We ran PBEsol on Zn3Sb2 (Pn-3m, No. 224) and found that its volume is 24.4 Å³/atom. When Zr2GeSiO8 (P3, No. 143) is calculated with PBEsol, the electron effective mass is 0.79 m_e.